{"formula": "magnesium solute at the Σ11[1-10](332) symmetrical tilt grain boundary in face-centered cubic copper", "case": "preferred segregation site, areal solute density 1/1.20 nm⁻²", "xc": "r2SCAN", "distance from the Mg solute to the nearest Cu atom [angstrom]": 2.57, "net Bader charge of the Mg solute [e]": 1.58, "magnesium solute atomic volume from Voronoi analysis [Å3]": 13.9}